Computed values

When Fe2Co4CGe2 (I4/mmm) is calculated with PET-OMat-S (machine-learned potential), the average volume per atom is 10.6 Å3/atom.
We ran HSE06 hybrid DFT on InSbNb2O8 (C2) and found that its average volume per atom is 12.1 Å3/atom.